DFT results

NiCuIn$_{2}$Bi$_{4}$ (space group P3m1) / r2SCAN / crystallographic density D$_{x}$ 9.600 g/cc / nearest-neighbor distance averaged over all atoms 2.842 angstrom / length of lattice vector a 4.391 angstrom / lattice parameter c 12.30 angstrom / average nearest-neighbor distance at the 8-coordinate Ni site 2.774 angstrom
C$_{12}$H$_{10}$S$_{2}$ (space group P2$_{1}$/c) / HSE06+D3 / crystallographic density D$_{x}$ 1.324 g/cc / nearest-neighbor distance averaged over all atoms 1.198 angstrom / length of lattice vector a 9.526 angstrom / b-axis length 5.705 angstrom / lattice parameter c 12.39 angstrom / lattice parameter β (conventional cell) 125.6 deg
RbBiSTe (space group R3m) / PBEsol / crystallographic density D$_{x}$ 5.781 g/cc / nearest-neighbor distance averaged over all atoms 3.036 angstrom / length of lattice vector a 4.320 angstrom / lattice parameter c 24.21 angstrom / average nearest-neighbor distance at the 6-coordinate Rb site 3.460 angstrom
Yb$_{6}$TaO$_{12}$ (space group R$\bar{3}$) / PBEsol / crystallographic density D$_{x}$ 9.822 g/cc / nearest-neighbor distance averaged over all atoms 2.093 angstrom / length of lattice vector a 9.554 angstrom / lattice parameter c 9.055 angstrom / average nearest-neighbor distance at the 6-coordinate Yb site 2.226 angstrom
CuZnHgBS4 (space group I-4) / HSE06 / crystallographic density D$_{x}$ 5.401 g/cc / nearest-neighbor distance averaged over all atoms 2.114 angstrom / length of lattice vector a 5.377 angstrom / lattice parameter c 9.965 angstrom / mean first-shell distance at the S site 1.934 angstrom
C$_{3}$HFTe$_{3}$ (space group P2$_{1}$/c), at a pressure of 4 GPa / r2SCAN+D3(BJ) / crystallographic density D$_{x}$ 5.426 g/cc / nearest-neighbor distance averaged over all atoms 1.661 angstrom / mean first-shell distance at the F site 1.359 angstrom
SrRuTeO$_{6}$ (space group P$\bar{3}$1c) / r2SCAN / crystallographic density D$_{x}$ 5.364 g/cc / nearest-neighbor distance averaged over all atoms 2.016 angstrom / length of lattice vector a 5.244 angstrom / lattice parameter c 10.72 angstrom
ScIn$_{4}$ (space group P2$_{1}$/m) / PBEsol / crystallographic density D$_{x}$ 7.350 g/cc / nearest-neighbor distance averaged over all atoms 3.091 angstrom / length of lattice vector a 4.359 angstrom / b-axis length 4.404 angstrom / lattice parameter c 12.02 angstrom / lattice parameter β (conventional cell) 99.25 deg